compound & symmetry & theory & mean electron effective mass [m_e] \\
\hline
C9H8O4S & P-1, #2 & r2SCAN+rVV10 & 3.40 \\
rhombohedral perovskite LaCrO3 & - & r2SCAN+U & 1.00 \\
Cd4Al6PoO12 & I-43m, #217 & r2SCAN & 0.34 \\
C26H16CuN4O4 & P-1, #2 & r2SCAN+rVV10 & 23.00 \\
Cs2ZnSe2 (cesium zinc selenide) & Ibam, #72 & r2SCAN+rVV10 & 0.26 \\
Li6Po2Se & I4/mmm & r2SCAN & 0.39 \\
C11H12O4 & P-1, #2 & r2SCAN+rVV10 & 12.00 \\
Na2TlCrCl8 (sodium thallium chromium chloride) & P2/m, #10 & r2SCAN+U+rVV10 & 0.72 \\